| Crystal | System | Method | Remark | Result |
|---|---|---|---|---|
| non-crystalline SiO2 with 4.1 surface OH groups per square nanometer | trimethylaluminium adsorbed on a full inhibitor layer of acetic acid (bound by AcOH + OH* → C2H3O2* + H2O; 3.4 per nm²), 1.45 nm² cell | transition-state theory on optB88-vdW//r2SCAN+rVV10 | not checked against measurements; one patch of a glass that a learned potential made; the slab has a lower form; with estimated vibrations | Arrhenius activation energy of molecular desorption (250 °C) 1.21 eV; log10 of the rate constant of molecular desorption in s⁻¹ (150 °C) 4.4; log10 of the rate constant of molecular desorption in s⁻¹ (250 °C) 7.2; log10 of the rate constant of molecular desorption in s⁻¹ (350 °C) 9.0 |
| F2 adsorbed on the clean InP(110) surface | coverage 0.68 per nm², reacted: split into F (on P) and F (on In), 1 F-F bond opened | HSE06-D3//r2SCAN+rVV10 | the same calculation in r2SCAN+rVV10 missed its lab check | reactive adsorption energy from the gas (negative if exothermic) -6.14 eV |
| fcc Ir(111) leads across roughly 10 Å of liquid-quenched Ta3SiN2 | mean of 3 small samples, listed from the bottom up, close-packed rows parallel, the two leads aligned | r2SCAN + Landauer transport | this method missed its lab check on sharp joins of pure metals; a learned potential made the glass | specific resistance 4.14 fΩ m² |
| the reaction 2 [IrCl3]2(g) + 18 SiH2I2(g) → Ir4Si5(s) + 9 SiI4(g) + 4 SiHCl3(g) + 16 H2(g) | - | RPBE//rev-vdW-DF2 | this method missed its lab check, putting depositions too far uphill | electronic reaction energy -20.54 eV; reaction free energy with each gas at 1 bar (200 °C) -23.79 eV; reaction free energy with each gas at 1 bar (300 °C) -24.37 eV; reaction free energy with each gas at 1 bar (400 °C) -24.97 eV |
| oxygen vacancy (V_O) in amorphous indium gallium zinc oxide with In:Ga:Zn = 1:3:6 | 154-atom sample no. 2, Fermi level at the conduction band minimum, against ½O2 | DD-PBE0 | a learned potential made the glass; not checked against measurements | formation energy at the most stable site (charge 0) 2.72 eV |
| an extra Co atom in hydrogenated amorphous silicon carbide (SiC:H) with 42% H | mean over cells' lowest sites | PBEsol on r2SCAN geometries | not checked against measurements; the glass is a bond-switching model | transition level above valence band (0/-1) 1.45 eV |
| dissociation of gaseous AuF into Au and F atoms | - | PBE0-D3(BJ)//ωB97X-D3(BJ) | not checked against measurements | bond dissociation energy at 0 K 2.89 eV |
| gas-phase electron-impact dissociative ionization LaFCl2 + e⁻ → Cl⁺ + LaFCl + 2e⁻ | - | ωB97M-V//ωB97X-D3(BJ) | not checked against measurements | thermochemical threshold energy at 0 K 18.40 eV |
| beta-N4Si3 | N on the Si site (NSi), net spin 1 μB at charge -2 and 0 μB at charge -3 | DFT-r2SCAN | - | mass-weighted displacement ΔQ between the charge states (-2/-3) 2.74 amu^½ Å; largest displacement of an atom between the charge states (-2/-3) 0.50 Å |
| pristine Al-terminated (100) surface of CsCl-type NiAl | 131 Å² surface cell | r2SCAN + Boltzmann transport | this method missed its lab check on pure metals | diffuseness 1 - p of electron scattering (share of drift momentum lost, 0 if specular) 0.023; added resistivity times thickness per surface of a thick film 0.26 μΩ cm nm; diffuseness 1 - p of electron scattering (share of drift momentum lost, 0 if specular) (before relaxation) 0.021; added resistivity times thickness per surface of a thick film (if it were fully diffuse) 11.37 μΩ cm nm |
| bare (100)-oriented silicon surface with asymmetric dimers in a primitive (2×2) pattern | Cl atom (bonded to Hf; one of 2 alike) of intact adsorbed HfCl4, coverage 0.85 per nm² | HSE06 ΔSCF on r2SCAN+rVV10 geometries | not checked against measurements; at best metastable, as a reacted form is lower; less sure, as electrons probably drifted into a level that the hole pulls down | core-level Cl 2p3/2 binding-energy shift (relative to Cl bonded to Hf in gaseous HfCl4) -2.37 eV |
| amorphous In2O3 | In atom (bonded to 6 O at 2.04 to 2.34 Å), defect-free, quenched sample 3 | LAK on r2SCAN geometries | such values missed their lab check, which had only other elements; a learned potential made the glass | quadrupole coupling C_Q of ¹¹⁵In -235 MHz |